Simulation summary

## bare Co(0001) surface, C atom (bonded to H, 2 C and Mo; C-C 1.45 to 1.46 Å, C-Mo 2.23 Å) of intact adsorbed Mo(C6H6)2, adsorbate coverage of 1.19 per nm²
PBEsol ΔSCF on r²SCAN+rVV10 geometries results
remark: not checked against measurements; partly dissociated, with a bond stretched by over 18%
core-level C 1s binding-energy shift (relative to C bonded to H, 2 C and Mo in gaseous Mo(C6H6)2, after adding the adsorbate-free surface's work function): -1.08 eV

## hydroxylated wurtzite ZnO(0001), with 5.6 bridging OH per nm², C atom (bonded to 2 H, C and Zn) of intact adsorbed ZnEt2, coverage 0.92 per nm²
r²SCAN ΔSCF on r²SCAN+rVV10 geometries results
remark: not checked against measurements; the slab has an unscreened polarization field; at best metastable, as a reacted form is lower; a bond of the surface opens
C 1s XPS binding-energy shift relative to C bonded to 2 H, C and Zn in gas-phase DEZn: -2.25 eV
initial-state C 1s shift relative to C bonded to 2 H, C and Zn in diethylzinc vapour: -0.62 eV
final-state (screening) part of the C 1s shift (relative to C bonded to 2 H, C and Zn in gaseous ZnEt2): -1.63 eV

## hydroxylated m-HfO2(-111) slab with 2.3 singly coordinated and 2.3 bridge-bonded OH groups per nm² of surface, C atom (bonded to 3 H and B, and to Hf of the surface) of intact adsorbed BMe3, adsorbate coverage of 0.76 per nm²
r²SCAN ΔSCF on r²SCAN+rVV10 geometries results
remark: not checked against measurements
core-level C 1s binding-energy shift (relative to C bonded to 3 H and B in gaseous BMe3): -1.75 eV
initial-state part of the C 1s shift (relative to C bonded to 3 H and B in gaseous BMe3): -0.19 eV
final-state (screening) part of the C 1s shift (relative to C bonded to 3 H and B in gaseous BMe3): -1.56 eV

## amorphous SiO2 with 4.1 OH per nm², C atom (in a molecule with no bond to the surface; bonded to 3 H and Si; one of 3 alike) of intact adsorbed SiMe3F, coverage 0.69 per nm²
HSE06 ΔSCF on r²SCAN+rVV10 geometries results
remark: not checked against measurements; one small patch, and a learned potential made the glass; the surface is metastable, as it has a lower form
core-level C 1s binding-energy shift (relative to C bonded to 3 H and Si in gaseous SiMe3F): -0.81 eV